Within optB88-vdW on rev-vdW-DF2 geometries, an ordered monolayer of the thiol C12H10S (R-SH → RS* + H*, R = biphenyl-4-yl, H* on a surface anion) on clean GaN(10-10) surface (coverage 2.43 molecules nm⁻², 2 per surface cell) (remark: not checked against measurements) is found to have an energy of reaction per attached molecule starting from the unfunctionalised substrate and the gas (negative if downhill) of -3.75 eV.